When the reaction Ti(NMe2)4 → Ti(NMe2)3* + NMe2* (Ti(NMe2)4 = tetrakis(dimethylamido)titanium) at a full inhibitor layer of acetylacetone (enol) (bound by Hacac → C5H7O2* + ½ H2; 2.5 per nm²) on pristine Ru(0001) (lateral cell area: 1.57 nm²) is calculated with rev-vdW-DF2//r2SCAN+rVV10 (remark: not checked against measurements; the inhibitors move aside, over an unknown barrier), the reaction energy from the separated reactants to the adsorbed products is 0.69 eV.